Calculated properties

CdTi₃ (space group P6₃/mmc)
functional: DFT (PBEsol)
remark: doubtful
phonon contribution to the basal-plane electrical resistivity at 300 K: 134.9 uOhm cm
c-axis ρe-ph at 300 K: 111.5 uOhm cm
electron-phonon mass enhancement parameter λ: 0.793
mean free path of electrons at 300 K: 1.112 nm

face-centered cubic gold, (111) biaxial strain, ε = -1.5%
functional: r2SCAN meta-GGA
remark: doubtful: the k-mesh, or the interpolation on it, may be too coarse
phonon contribution to the basal-plane electrical resistivity at 300 K: 2.592 uOhm cm
c-axis ρe-ph at 300 K: 3.007 uOhm cm
electron-phonon mass enhancement parameter λ: 0.203
mean free path of electrons at 300 K: 32.36 nm
lab value: unstrained Au (Fm-3m): electron–phonon coupling constant 0.13 (femtosecond pump-probe reflectivity); unstrained Au (fcc, Fm-3m): resistivity 2.2 μΩ cm (300 K), resistivity 2.4 μΩ cm (293 K)

NbSbW₂ (space group P4₂/mmc)
functional: r2SCAN meta-GGA
phonon contribution to the basal-plane electrical resistivity at 300 K: 20.49 uOhm cm
c-axis ρe-ph at 300 K: 21.66 uOhm cm
electron-phonon mass enhancement parameter λ: 0.544
mean free path of electrons at 300 K: 5.278 nm

Ga₃Ir₂Pd (space group P4/mmm)
functional: r2SCAN meta-GGA
phonon contribution to the basal-plane electrical resistivity at 300 K: 16.78 uOhm cm
c-axis ρe-ph at 300 K: 13.86 uOhm cm
electron-phonon mass enhancement parameter λ: 0.518
mean free path of electrons at 300 K: 10.43 nm

Ge₃Nb₂ (space group I4/mmm)
functional: r2SCAN meta-GGA
phonon contribution to the basal-plane electrical resistivity at 300 K: 71.16 uOhm cm
c-axis ρe-ph at 300 K: 28.20 uOhm cm
electron-phonon mass enhancement parameter λ: 0.619
mean free path of electrons at 300 K: 4.293 nm

ZrCoGe2Si2 (space group R3m), on the lattice of TiCoGe2Si2
functional: r2SCAN meta-GGA
phonon contribution to the basal-plane electrical resistivity at 300 K: 19.97 uOhm cm
c-axis ρe-ph at 300 K: 13.86 uOhm cm
electron-phonon mass enhancement parameter λ: 0.266
mean free path of electrons at 300 K: 11.56 nm

Ni₂SnZr (space group P6₃/mmc), with the lattice vectors of ZrNi₂Al
functional: r2SCAN meta-GGA
phonon contribution to the basal-plane electrical resistivity at 300 K: 21.39 uOhm cm
c-axis ρe-ph at 300 K: 71.84 uOhm cm
electron-phonon mass enhancement parameter λ: 0.364
mean free path of electrons at 300 K: 6.708 nm

GeS₂Y₃ (space group P-3m1)
functional: r2SCAN meta-GGA
phonon contribution to the basal-plane electrical resistivity at 300 K: 36.42 uOhm cm
c-axis ρe-ph at 300 K: 36.02 uOhm cm
electron-phonon mass enhancement parameter λ: 0.386
mean free path of electrons at 300 K: 6.419 nm

Cu₃W₂Zn (space group P4/mmm), with the lattice vectors of W₂Ir₃Zn
functional: DFT (PBEsol)
phonon contribution to the basal-plane electrical resistivity at 300 K: 13.80 uOhm cm
c-axis ρe-ph at 300 K: 39.33 uOhm cm
electron-phonon mass enhancement parameter λ: 0.487
mean free path of electrons at 300 K: 7.622 nm

C₂GaGeHf₄ (space group P-6m2)
functional: r2SCAN meta-GGA
phonon contribution to the basal-plane electrical resistivity at 300 K: 21.04 uOhm cm
c-axis ρe-ph at 300 K: 34.77 uOhm cm
electron-phonon mass enhancement parameter λ: 0.396
mean free path of electrons at 300 K: 7.620 nm

C₂P₂Ta₃Ti (space group P3m1), with the lattice vectors of TiV₃C₂P₂
functional: r2SCAN meta-GGA
phonon contribution to the basal-plane electrical resistivity at 300 K: 9.446 uOhm cm
c-axis ρe-ph at 300 K: 8.885 uOhm cm
electron-phonon mass enhancement parameter λ: 0.246
mean free path of electrons at 300 K: 16.10 nm

C₄Si₂Ti₃V₃ (space group P3m1), with the lattice vectors of Ti₃Ta₃C₄Si₂
functional: r2SCAN meta-GGA
phonon contribution to the basal-plane electrical resistivity at 300 K: 33.68 uOhm cm
c-axis ρe-ph at 300 K: 87.66 uOhm cm
electron-phonon mass enhancement parameter λ: 0.564
mean free path of electrons at 300 K: 4.511 nm